Computed values

Q: What does r²SCAN give for tetragonal IrPt [I41/amd]?
A: The basal-plane resistivity scaling figure of merit (ρ_0λ) is 4.785 10⁻¹⁶ Ω m² and the ρλ along the c-axis is 8.675 10⁻¹⁶ Ω m².